Calculated properties

Within DFT-r2SCAN, the (111) surface of La2MgTiO6 (P21/c) (remark: perhaps lowered by a distortion) is found to have a surface energy σ of 1.21 J m⁻². The (010) surface of Dy2Ni3Si5 (Ibam) (no spin) was studied in DFT-r2SCAN, where its surface energy σ equals 1.58 J m⁻². Within DFT-r2SCAN, the (201) facet of Bi$_3$Sc$_4$Te (Cmmm) is found to have a surface energy σ of 0.45 J m⁻². Within DFT-r2SCAN, a (010)-oriented surface of La₁₇Sn₆ReO₃₆ (lanthanum tin rhenium oxide) (P1, no. 1) (remark: perhaps lowered by a distortion) is found to have a surface energy σ of 0.71 J m⁻². The (100) facet of PtYSb (F$\bar{4}$3m) was studied in r²SCAN+rVV10, where its surface energy σ equals 1.41 J m⁻². Within DFT-r2SCAN, the (111) facet of Al$_{11}$La (I4$_1$/amd) is found to have a surface energy σ of 0.93 J m⁻². Within DFT-r2SCAN, the (110) facet of AlYCaO$_4$ (I4mm) is found to have a surface energy σ of 1.48 J m⁻². The (210) facet of GaIrEr (Pnma) was studied in DFT-r2SCAN, where its surface energy σ equals 1.33 J m⁻². The (100) facet of GaAg$_{16}$B$_{15}$Se$_{32}$ (I$\bar{4}$) was studied in DFT-r2SCAN (remark: perhaps lowered by a distortion), where its surface energy σ equals 0.51 J m⁻². The (0001) surface of BiSc2I2 (R-3m) was studied in r²SCAN+D4, where its surface energy σ equals 0.09 J m⁻². Within r²SCAN+rVV10, the (101) facet of Zn$_3$Te$_2$Se (Cc) is found to have a surface energy σ of 0.46 J m⁻². The (100) facet of TiZnN$_2$ (Pna2$_1$) was studied in DFT-r2SCAN, where its surface energy σ equals 1.73 J m⁻².